{"compound": "Nb2Sn3S10", "space_group": "No. 12", "system": "2D form, 2 layers", "method": "PET-MAD-S 1.6+D3(BJ) (machine-learned potential)", "energy of cleavage [J/m^2]": 0.36}
{"compound": "PbCN2", "space_group": "Pnma", "system": "sheet, 2 layers", "method": "rev-vdW-DF2", "energy of cleavage [J/m^2]": 0.37}
{"compound": "TaSnS4", "space_group": "No. 11", "system": "2D form, 2 layers", "method": "r²SCAN+D3(BJ)", "energy of cleavage [J/m^2]": 0.38}
{"compound": "WMo3Se4Te4", "space_group": "No. 8", "system": "2D form, 2 layers", "method": "rVV10", "energy of cleavage [J/m^2]": 0.52}
{"compound": "V2MoSe6", "space_group": "No. 12", "system": "2D form, 1 layer", "method": "r²SCAN+D3(BJ)", "energy of cleavage [J/m^2]": 0.47}
{"compound": "SnZnSSe", "space_group": "No. 160", "system": "2D form, 2 layers", "method": "DFT-LDA", "energy of cleavage [J/m^2]": 0.38}
{"compound": "hafnium disulfide", "space_group": "No. 166", "system": "2D form, 4 layers", "method": "r²SCAN+rVV10", "energy of cleavage [J/m^2]": 0.31}
{"compound": "ZrPtSSe3", "space_group": "Cm", "system": "sheet, 1 layer", "method": "r²SCAN+D3(BJ)", "energy of cleavage [J/m^2]": 0.36}